Simulation summary

formula & symmetry & system & method & remark & result \\
\hline
tetragonal BaIrPtGa$_{2}$ & P4/nmm & neutral Ga$_{\mathrm{Ir}}$ center, cell size N$_{atoms}$ = 30 & r²SCAN & - & mean outward NN displacement Δr around the defect 0.075 Å; largest host-atom relaxation distance 0.104 Å \\
Ti2NbZn3 & P4/mmm & V substituting for Ti, 1 in 8 & r²SCAN & - & substitution energy E$_{sub}$ -0.3 eV \\
tetragonal BaCuGe$_{3}$ & I4mm & (100) surface plane, film 6.8 angstroms in thickness & r²SCAN & - & average nearest-neighbor distance ⟨d$_{NN}$⟩ 2.678 Å; z$_{max}$ − z$_{min}$ of the slab's atomic positions 4.699 Å; shortest interatomic distance 2.397 Å \\
tetragonal W$_{5}$As$_{4}$ & I4/m & (110) surface plane, film 20.3 angstroms in thickness & rev-vdW-DF2 & doubtful: it includes the strain energy of another functional's geometry & E$_{surf}$ 1.2 J/m² \\
AlB6N7 & C2 & neutral Al vacancy, 56-atom cell, from the pure elements & PBEsol & - & energy of formation 6.7 eV \\
hexagonal Sr$_{2}$CoCuP$_{2}$ & P$\bar{6}$m2 & (11$\bar{2}$0) surface plane, film 7.8 angstroms in thickness & HSE12s & - & maximum site-projected spin moment 1.965 μB \\
trigonal In$_{3}$AlGa$_{2}$As$_{3}$Sb$_{3}$ & P31m & - & HSE06 & - & cell volume per atom 29 Å3/atom \\
rhombohedral Mo$_{2}$Cr$_{3}$Fe & R$\bar{3}$m & neutral Cr$_{\mathrm{Fe}}$ center, 24-atom supercell, referenced to the pure elements & HSE06 & doubtful: it includes the strain energy of another functional's geometry & energy of formation -0.2 eV \\
MgPb2SnSe4 & C2/m & (010) surface, 10.4 Å film & PBEsol & - & electron affinity χ 4.2 eV \\
orthorhombic MgScTaO$_{5}$ & Amm2 & F$_{\mathrm{O}}$ center (site 2 of 6), 1 in every 30 substituted & r2SCAN+rVV10 & doubtful: it includes the strain energy of another functional's geometry & substitution energy E$_{sub}$ 1.9 eV \\
AlB2-type vanadium diboride & P6/mmm & Mo$_{\mathrm{V}}$ center, 1 in every 8 substituted & r²SCAN & - & DOS within ~0.4 eV of E$_{F}$ 0.368 states/eV per atom \\
β-indium monoselenide & P6$_{3}$/mmc & Te$_{\mathrm{In}}$ center, 1 in every 16 substituted & HSE06+D3(BJ) & doubtful: it includes the strain energy of another functional's geometry & substitution energy E$_{sub}$ 2.6 eV \\
cubic TiCo$_{4}$Pt & F$\bar{4}$3m & - & r²SCAN & doubtful & unit-cell parameter a 6.665 Å \\
TbAg2Si2 & I4/mmm & neutral Tb vacancy, 25-atom cell, from the pure elements & MACE-MPA-0 (machine-learned potential) & - & energy of formation 3.9 eV \\
CuSiF6 & P-1 & - & PBEsol & - & E$_{f}$ -2.5 eV/atom \\
tetragonal WIr$_{2}$In & P4/mmm & (110) surface plane, film 12.1 angstroms in thickness & r2SCAN+SOC & - & vacuum work function 4.7 eV \\